Computed values

Crystal	Symmetry	System	Method	Remark	Result
Nb6C3N	R3	B substituting for C (site 1 of 3), 1 in 12	PBEsol	-	substitution energy 0.50 eV
Hf2ZrIrAu2Al3	Amm2	neutral Zr vacancy, 36-atom cell	HSE06	-	density of states N(E) averaged over approximately EF ± 0.4 eV 0.423 states/eV per atom
monoclinic WMo₂STe₄Se	Cm	-	HSE06	doubtful: it includes the strain energy of another functional's geometry	ΔH_mix relative to WMo₂SSe₅ (Cm) and WMo₂STe₅ (Cm) 4.975 meV/atom
rhombohedral Hf₃NbO (hafnium niobium oxide)	R-3m	-	SevenNet-l3i5 (machine-learned potential)	-	V/N 17.3 Å3/atom
Ta2AgAl3	P63/mmc	(10-10) surface, 4.5 Å film	SOGGA	-	work function 4.38 eV
Ti4NbN4	I4/m	neutral Nb vacancy, 36-atom cell, from the pure elements	HSE06	doubtful: it includes the strain energy of another functional's geometry	E_form 1.85 eV
Hf₄InC₂Sb	-	thin film exposing the (11-20) face, ~8 Å thick, indexed on the ordered crystal's axes, outermost Sb replaced by As	PBEsol	-	average distance from each atom to its closest neighbor 2.367 Å; thickness t measured between outermost atomic centres 7.218 Å; dNN between a substituted site and the rest of the film 2.743 Å
orthorhombic GdPd₂Ga₂Si (gadolinium palladium gallium silicide)	Cmmm	-	HSE06	-	V/N 17.1 Å3/atom
trigonal Hf₂Sn₂S₅Se₃	P3m1	-	vdW-DF-cx	-	computed largest eigenvalue gap in the neighborhood of the Fermi level 0.523 eV; computed energy of the lowest unoccupied state relative to the highest occupied state 0.523 eV
tetragonal Mn-Pt-Ni compound MnPt₄Ni₅	P4/m	neutral vacant Ni site (next to 2 Mn, 4 Ni and 6 Pt), 30-site supercell	optPBE-vdW	-	density of states N(E) averaged over approximately EF ± 0.4 eV 1.390 states/eV per atom; spin polarisation near the Fermi level -10.37 %; net μ_spin per cell 19.89 μ_B; largest single-site spin moment (m_max) 3.362 μ_B
orthorhombic Pd-Sn compound Pd₅Sn	Cmmm	-	SevenNet-0 (machine-learned potential)	-	isotropic shear modulus μ (Hill approximation) 34.09 GPa; polycrystalline Young's modulus (Hill) 95.55 GPa; isotropic Poisson ratio (VRH) 0.401; speed of sound (longitudinal, polycrystalline) 4.313 km/s; speed of sound (shear waves, polycrystal) 1.751 km/s; elastic-constant Debye temperature TD 233.3 K
tetragonal Ti-Ni compound Ti₂Ni	I4/mmm	-	MS1	-	density of states N(E) averaged over approximately EF ± 0.2 eV 0.697 states/eV per atom; Fermi velocity averaged over the Fermi surface 3.836 10⁵ m/s
Mg5In4Al	P4/mmm	(110) surface, 6.8 Å film	r2SCAN	-	average distance from each atom to its closest neighbor 3.031 Å; separation of the film's two opposite outermost atomic planes 4.835 Å; smallest interatomic separation 2.775 Å
monoclinic WO₃	P2₁/c	Sn-on-W substitution (site 1 of 2), site fraction 1/8	PBEsol	doubtful: the cell isn't fully relaxed	substitution energy 6.43 eV
In4Ga3AlSe8	P-42m	neutral Se vacancy (next to 1 Al and 1 Ga), 32-atom cell, from the pure elements	PBEsol	-	E_form 2.26 eV
tetragonal SrCu₂B₂O₆	I4/mcm	Fe-on-Cu substitution, site fraction 1/8	r2SCAN	not the ground state; doubtful: the moment doesn't fit the electron count, so bands are partly filled on this k-mesh	computed largest eigenvalue gap in the neighborhood of the Fermi level 0.671 eV; computed energy of the lowest unoccupied state relative to the highest occupied state 0.000 eV
tetragonal La₂Ni₄SbAs₃	P-4m2	Si-on-Sb substitution, site fraction 1/4	r²SCAN+SOC	doubtful: it includes the strain energy of another functional's geometry	substitution energy -0.61 eV
tetragonal Li₂PtF₆ (lithium platinum fluoride)	P4₂/mnm	(1 0 0) slab, 4.6 Å slab	HSE06	doubtful: it includes the strain energy of another functional's geometry	E_surf 1.08 J/m²
hexagonal Ni₆In₂SnSb (nickel indium tin antimonide)	P-6m2	Co-on-Ni substitution (next to 2 In, 6 Ni and 3 Sb), site fraction 1/24	PET-OMat-S (machine-learned potential)	-	substitution energy 0.28 eV
CuInO3	R3m	(11-20) surface, 5.1 Å film	PBEsol	doubtful: the reference from which the result counts may be unsound	E_surf 1.07 J/m²
tetragonal Ni₅GeAs	P4/mmm	-	HSE06	-	density of states N(E) averaged over approximately EF ± 0.4 eV 0.386 states/eV per atom
In2Ga3AsSb4	Imm2	(010) surface, 8.8 Å film	LDA	-	electron affinity 4.30 eV
rhombohedral MgGa₂HfO₆ (magnesium gallium hafnium oxide)	R3	-	r²SCAN0	-	computed energy gap 6.64 eV
hexagonal Au-Zn compound AuZn₅	P-62m	(10-10) slab, 4.1 Å slab	HSE06	-	density of states N(E) averaged over approximately EF ± 0.2 eV 0.337 states/eV per atom
Zr4Co7Ge6	Im-3m	Ni substituting for Ge, 1 in 12	r2SCAN	-	a 7.809 Å; ⟨d⟩ from the doped site to its 5 NNs 2.483 Å; volumetric strain based on volume per atom -0.649 %
monoclinic Li₂MnZrSe₄ (lithium manganese zirconium selenide)	P2/m	neutral vacant Mn site, 32-site supercell	r2SCAN	not the ground state	density of states N(E) averaged over approximately EF ± 0.4 eV 0.155 states/eV per atom; spin polarisation near the Fermi level 95.42 %; net μ_spin per cell 13 μ_B; largest single-site spin moment (m_max) 4.268 μ_B
rhombohedral Ti-Pt-Al compound TiPt₂Al₄	R-3m	-	MVS	-	net spin moment 0.13 Bohr magnetons per atom
rhombohedral Ca-Sc-Au-Al compound CaScAu₄Al₂	R-3m	Si-on-Al substitution, site fraction 1/8	HSE06	-	density of states N(E) averaged over approximately EF ± 0.4 eV 0.326 states/eV per atom
monoclinic RaS₂ (radium sulfide)	C2/c	-	PBEsol	-	formation energy per atom -1.40 eV per atom
orthorhombic Mg-Ag-In compound Mg₈Ag₂In	Imm2	-	PBEsol	-	density of states N(E) averaged over approximately EF ± 0.4 eV 0.331 states/eV per atom
orthorhombic Sr-Li-Pd compound Sr₃LiPd₃	Cmcm	-	PET-MAD-S 1.6 (machine-learned potential)	-	B0 46 GPa
tetragonal Zr-Ti-Pd-In compound ZrTiPdIn	P4mm	(1 1 0) slab, 6.4 Å slab	r2SCAN	-	density of states N(E) averaged over approximately EF ± 0.2 eV 0.762 states/eV per atom